First-principles data

formula  symmetry  case  functional  result  lab value
CdZnGe$_2$As$_4$  I$\bar{4}$  -  PET-OMat-S (machine-learned potential)  frequency of the lowest Γ-point optical mode (negative values denote imaginary frequencies) 50.37 cm⁻¹  -
Ti$_3$Pt$_3$Ge$_2$Si  I$\bar{4}$m2  -  PET-OMAD-S (machine-learned potential)  formation energy -0.93 eV/atom  -
MnFeInGa  Pmmm  -3% biaxial strain in the (010) plane  r2SCAN+SOC  net magnetic moment μ 1.48 μB/atom  -
N  P6$_3$/mmc  -  HSE06+D3  D$_{calc}$ 1.074 g/cm³; mean NN distance 1.102 Å  density 0.995 g/cm³ (β, hcp, 39 K, X-ray diffraction)